First-principles data

DD-PBE0 on HSE06 geometries predicts that interstitial hydrogen adjacent to a hafnium atom occupying an aluminum lattice site in sapphire (Al$_2$O$_3$) (charge +1, spin 1/2, about C1 symmetry, nucleus: Al with 6 O at 1.84 to 2.01 Å, 3.49 Å from the atom with the most spin) (remark: this charge is never the stable one) has a quadrupole coupling eQVzz/h of ²⁷Al of 2.98 MHz and a net spin on the atom (in its Voronoi cell) of 0.003 electrons.
DD-PBE0 on HSE06 geometries gives a nitrogen interstitial adjacent to a gallium atom occupying an aluminum lattice site in AlN (charge +1, spin 1, about Cs symmetry, nucleus: Al with 4 N at 1.86 to 1.90 Å, 5.28 Å from the atom with the most spin, mean of 2 alike) a quadrupole coupling eQVzz/h of ²⁷Al of -2.67 MHz and a net spin on the atom (in its Voronoi cell) of 0.004 electrons.
DFT-HSE06 predicts that Al on Ga's site next to Fe on Ga's site in β-Ga2O3 (space group C2/m) (charge +1, spin 2, on the Ga site with 6 O at a mean 2.00 Å and the Ga site with 6 O at a mean 2.00 Å, about C1 symmetry, nucleus: Al with 6 O at 1.87 to 1.99 Å, part of the defect, 3.07 Å from the atom with the most spin) (remark: the ground state is unsure) has a quadrupole coupling eQVzz/h of ²⁷Al of 5.27 MHz, a field-gradient asymmetry η of 0.31, a net spin on the atom (in its Voronoi cell) of 0.003 electrons, a net s spin on the atom (in its PAW sphere) of 0.001 electrons and a net p spin on the atom (in its PAW sphere) of 0.001 electrons.